Computed values

crystal, symmetry, system, theory, remark, result, expt.
Ga4ScAlN6, Cm, -, B3LYP, -, calculated energy gap 3.89 eV, -
Sr4Bi3, "I-43d, cubic", "neutral interstitial bismuth (Bi_{i}), 28-site supercell", BLYP, -, mean density of states in a window of roughly ±0.4 eV centred on E_F 0.334 states/eV per atom, -
WMoSe2Te2, P-6m2, "Bi substituting for Te, under +1.2% of biaxial strain in the (0001) plane, 12.5% Bi", DFT (LDA), doubtful: the smearing may have much effect on the result, total spin magnetic moment of the cell 0.000 Bohr magnetons; largest atomic spin magnetic moment 0.000 Bohr magnetons, -
ordered HfGe0.5Si1.5, "C2, monoclinic", -, DFT (r2SCAN), -, mean density of states in a window of roughly ±0.4 eV centred on E_F 0.285 states/eV per atom, -
PtNiGe2(1 0 0) slab, "Pmn2_1, orthorhombic", thickness t = 5.4 Å, DFT (PBE), -, E_vac − E_F 4.63 eV, -
Ru5Si3(1 0 0) slab, "Pbam, orthorhombic", thickness t = 10.4 Å, DFT (LDA), -, mean density of states in a window of roughly ±0.2 eV centred on E_F 0.882 states/eV per atom, -
ZrPtS2Se2, "Pm, monoclinic", "2D sheet, number of layers: 1", PBE+D3(BJ), -, heat of formation -0.78 eV atom⁻¹, -
Ba2SrPt3Sb3, "R32, rhombohedral", "cadmium-on-antimony substitution (Cd_{Sb}), 1 of 12 replaced", DFT (PBEsol), -, mean density of states in a window of roughly ±0.4 eV centred on E_F 0.539 states/eV per atom, -
InGaAsSb(11-20) slab, "P3m1, trigonal", thickness t = 6.4 Å, PET-OMat-S (machine-learned potential), -, specific surface energy 0.29 J/m2, -
titanium dioxide(B), "C2/m, monoclinic", "(1 0 0) facet, thickness t = 5.8 Å", SCAN, -, ionization energy 8.33 eV, TiO2 (phase not stated): ionisation energy = 7.3 eV
MgSc2N2F2, "F-43m, cubic", -, DFT (PBE), -, calculated energy gap 2.16 eV, -
SnSi7, P-43m, "neutral Si-on-Sn antisite, 32-atom cell", HSE06@PBE, -, calculated largest energy gap near the Fermi level 0.897 eV; calculated occupied-unoccupied gap 0.897 eV, -